hydroxylated monoclinic HfO₂(-111), with 2.3 terminal OH and 2.3 bridging OH per nm², after replacing 0.8 OH per nm² by F (1.31 nm² cell) was studied in r²SCAN+rVV10 (remark: from a provisional projection), where its mean F-Hf ICOHP (added F bonded to 1 Hf) equals -6.42 eV and its mean F-Hf bond order ICOBI (added F bonded to 1 Hf) equals 0.75.